According to PBE, Ca₆Ge₂SO in Fm3̄m (remark: doubtful: the cell and its end members may not have kept one structure) has an energy relative to the composition-weighted average of Ca₃GeO and Ca₃GeS in their Pm3̄m forms of 4.185 meV/atom.